SrCu2(SeO3)2Cl2(101) surface [P2_1, No. 4], CuCl termination above SeO, from the bulk band edges by HSE06 => ionization energy 7.57 eV
CuAuAl2Te4(101) surface [I-4, No. 82], Te termination above Al, from the bulk band edges by r2SCAN+rVV10 => ionization energy 5.23 eV
KLaFe(CN)6(10-10) surface [P-31c, No. 163], 2 N termination above KLaN2, from the bulk band edges by r²SCAN => ionization energy 5.66 eV
LaAsS3(010) surface [Pna2_1, No. 33], S termination above 2 S, from the bulk band edges by r²SCAN => ionization energy 4.64 eV
AgCuZnSiTe4(001) surface [I-4, No. 82], Ag (out of AgCu) termination above 2 Te, from the bulk band edges by HSE06 => ionization energy 4.68 eV
HgCd2S3(100) surface [Cmc2_1, No. 36], CdS termination above HgS, from the bulk band edges by r2SCAN+rVV10 => ionization energy 6.03 eV
LaCuTeSe(112) surface [P2_1/c, No. 14], Te (out of La2CuTeSe) termination above La2CuSe (out of La2CuTeSe) and Se, from the bulk band edges by r2SCAN+rVV10 => ionization energy 4.84 eV
CaCuF4 [I4/mcm], (101) surface, ending in F over Ca, from the bulk band edges by r²SCAN => ionization energy 6.24 eV